barium dichloride, (10-10)-oriented film, around 14 angstroms thick, outermost chlorine swapped out for fluorine | PBE+D3(BJ) | IP 6.85 eV
BiSbTeSe2, sheet | DFT-r2SCAN (remark: doubtful) | IP 5.73 eV
CuPt-ordered InAlP2 (R3m), (11-20) surface, 8.0 Å film | r2SCAN+D3(BJ) | IP 5.79 eV
CdCl2-type anhydrous magnesium chloride, two-dimensional structure, 2 layers thick | PBE+D3(BJ) | IP 8.20 eV
Cd2SSe (P3m1), (11-20) surface, 8.6 Å film | revPBE+D3(BJ) | IP 5.89 eV
Al3GaTe4, two-dimensional structure | SCAN | IP 5.06 eV
Si2GeSn (P3m1), (11-20) surface, 8.1 Å film, hydrogen-capped | DFT-PBEsol | IP 4.65 eV
half-Heusler LiCdAs(110) surface (F-43m), 8.9 Å thick film | DFT-r2SCAN | IP 4.43 eV